Within r²SCAN+rVV10, RbVF3 [P6_3/mmc, #194] is found to have a magnetic moment of 0.00 μB per atom.

Within r²SCAN, ThScSb [I4/mmm] is found to have a shear modulus of 34.4 GPa.